Calculated properties

According to optB88-vdW//rev-vdW-DF2, PH_ads → H_ads + P_ads on the (111) surface of copper (remark: not checked against measurements) has a reaction energy for separately adsorbed reactants and products of -0.07 eV.
At the HSE06 level, the Ge-P pair (Ge_Si–P_Si) in β-Si3N4 (ground-state structure at each charge state q) (remark: not checked against measurements) shows a minimum principal component of the elastic dipole tensor, charge state +1, Fermi level at the valence band maximum (positive for expansion) of 0.2 eV, a middle eigenvalue of the elastic dipole tensor, charge state +1, EF at the valence band maximum (positive for lattice expansion) of 1.4 eV and a P1 in the +1 charge state for EF = Ev (elastic dipole principal values ordered P1 ≥ P2 ≥ P3, positive for dilatation of the crystal) of 2.9 eV.
According to binary-encounter-Bethe (BEB) theory on G0W0 levels//ωB97X-D3(BJ), gaseous HfCpMe (name: (cyclopentadienyl)(methyl)hafnium) (remark: not checked against measurements; spin-contaminated) has a peak electron-impact total ionization cross section (TICS) of 22.0 Å² and an electron impact energy at maximum σ_ion of 64 eV.
At the HSE06-D3(BJ)//r2SCAN+rVV10 level, the etch step *Ta + *OH + HCl(g) + H2O(g) → *Ta-Cl + H2O(g) + H2O(g) (HCl turning OH into H2O, with H2O as the proton's relay) on amorphous Ta2O5 surface with a coverage of 4.7 OH/nm² (site Ta initially bonded to O at 1.90, 1.90, 1.90, 2.04, 2.09 and 2.10 Å, 1.27 nm² cell) (remark: not checked against measurements; a higher saddle may lie on the way; one patch of a glass that a learned potential made; the saddle covers only a later part of the step; the surface is metastable, as it has a lower form) shows an E(TS) − E(adsorbed reactants) of 0.14 eV and a ΔE‡ measured from the separated reactants of -1.03 eV.
According to LAK on r2SCAN geometries, an O atom (bonded to 3 In and 1 Ga at 1.86 to 2.38 Å) in amorphous mixed oxide of indium, gallium and zinc in the atomic proportions 3:2:1 (quenched sample no. 5, free of defects) (remark: such values missed their lab check; a learned potential made the glass) has a ¹⁷O C_Q of 3.55 MHz.
At the DD-PBE0 + transition-state theory with r2SCAN prefactors level, an O vacancy in amorphous In-W oxide (In:W = 14:1) (mean over sites) (remark: a learned potential made the glass; not checked against measurements; only 8 of 24 sites gave a value; in r2SCAN it would probably ionise first at most sites; a larger cell would probably lower r2SCAN's barrier at most sites) shows an order of magnitude (log10) of the per-second rate of the vacancy's lowest-barrier move at 100 °C, charge state 0 of -11.1, an order of magnitude (log10) of the per-second rate of the vacancy's lowest-barrier move at 250 °C, charge state 0 of -4.0 and an order of magnitude (log10) of the per-second rate of the vacancy's lowest-barrier move at 400 °C, charge state 0 of -0.1.
At the ωB97M-V//ωB97X-D3(BJ) level, the pre-reaction minimum on the gas-phase Sc(N(CH3)2)3 + H → Sc(CH3NCH2)(N(CH3)2)2 + H2 abstraction pathway (in the doublet electronic state) (remark: not checked against measurements) shows a ΔH_298 with respect to the isolated reactants of -83.5 kJ mol⁻¹.
According to PBEsol on HSE06 geometries, Pt on Si's site in 3C-SiC in F-43m (3C polytype, charge +1, spin 1/2, about C1 symmetry, nucleus: Si with 4 C at 1.86 to 1.88 Å, 3.12 Å from the atom with the most spin) has a Voronoi spin population of the atom of 0.018 electrons.
At the r2SCAN+rVV10//rev-vdW-DF2 level, the reaction Al(N(CH3)2)3* + ZrCp2Cl2* → Al(N(CH3)2)3Cl* + ZrCp2Cl* on Al-terminated D023-ZrAl3(110) (remark: the same calculation in rev-vdW-DF2 missed its lab check) shows an activation energy relative to the separately adsorbed reactants of 1.28 eV.
According to transition-state theory on HSE06-D3(BJ)//r2SCAN+rVV10, the etch step (*O)3SiF + HF(g) + iPrOH(g) → (*O)2SiF2 + *OH + CH3(CH(CH3)(OH))(g) (HF breaking the Si-O back bond, with iPrOH as the proton's relay) on amorphous SiO2 surface with a coverage of 4.1 OH/nm² (Si site with initial bond lengths Si-F 1.58 Å and Si-O 1.60, 1.61, 1.63 Å, breaking the 1.61 Å bond, 1.45 nm² cell) (remark: r2SCAN+rVV10 missed its lab check on barriers; a higher saddle may lie on the way; one patch of a glass that a learned potential made; one site of one small amorphous model; the reference surface relaxed to a lower form; the surface is metastable, as it has a lower form) has a log10 of the forward rate constant (s⁻¹) at 25 °C, starting from the adsorbed reactant of -8.4, a log10 of the forward rate constant (s⁻¹) at 250 °C, starting from the adsorbed reactant of 0.4 and a log10 of the forward rate constant (s⁻¹) at 600 °C, starting from the adsorbed reactant of 5.1.
According to one-shot HSE06 on r2SCAN+rVV10 orbitals and geometries, a freestanding (001)-oriented monoclinic HfO2 (P21/c) thin film with a thickness of 6 cation layers (unpassivated slab, 2×1 in-plane supercell, 1 Ce in place of Hf per 53 Å², dopants in the outermost cation plane) (remark: not checked against measurements; the k-mesh can miss a band edge) has an ionisation energy I for the face near the dopant sites of 7.45 eV, an ionization potential on the side away from the dopants of 8.17 eV, a χ (dopant-side surface) of 3.27 eV, an E_vac − E_CBM at the far surface of 3.99 eV and a computed band gap (counting any surface states) of 4.17 eV.
At the DD-PBE0 on HSE06 geometries level, the O-vacancy pair (O_N–V_B) in BN in F-43m (charge +1, spin 3/2, about C3v symmetry, nucleus: B with 4 N at 1.56 Å, 3.82 Å from the atom with the most spin, mean of 6 alike) (remark: a state with opposed spins is lower; not HSE06's ground state) shows an a_iso(¹¹B) of 0.77 MHz, a dipolar hyperfine coupling T of ¹¹B (A∥ = a_iso + 2T) of 0.39 MHz, a boron-11 quadrupole coupling constant (QCC) of 0.08 MHz and a Voronoi spin population of the atom of 0.005 electrons.
At the RPBE//rev-vdW-DF2 level, Si3H8(ads) → SiH3SiH2SiH2(ads) + H(ads) on Si-terminated PtSi(011), axes b < a < c, at an Si precoverage of 15.8 nm⁻² (surface cell area 1.58 nm²) (remark: the search may have missed a lower arrangement of the layer; the reactant is unbound in this method, so this means little) shows a barrier height from the adsorbed reactant to the transition state of 0.74 eV.
According to PBEsol ΔSCF on r2SCAN+rVV10 geometries, a C atom (bonded to 3 H and C, and to Ti of the surface) of intact adsorbed Ta(NtBu)(NEt2)3 on clean C54 TiSi2(001) surface (adsorption density 0.64 nm⁻²) (remark: not checked against measurements; the thin slab distorts; the surface is metastable, as it has a lower form; partly dissociated, with a bond stretched by over 18%; at best metastable, as a reacted form is lower; a bond of the surface opens) has a core-level C 1s binding-energy shift (relative to C bonded to 3 H and C in gaseous Ta(NtBu)(NEt2)3, 1.53 Å from its heavy neighbour, after adding the adsorbate-free surface's work function) of -0.84 eV.
According to HISS, W incorporated on the Al sublattice in alpha-Al2O3 in R-3c (total spin moment of 2 μB in the +1 charge state and 3 μB in the 0 charge state) (remark: a lower state was found; such values missed their lab check) has an emission linewidth at 0 K for electron capture by the +1 charge state of 0.79 eV and an emission bandwidth at 0 K for hole capture by a center of charge 0 of 0.74 eV.
At the rev-vdW-DF2 level, an isolated F adatom on single-layer MoSe2 (remark: not checked against measurements) shows an energy change on adsorbing an isolated atom on the surface (negative if bound) of -1.943 eV.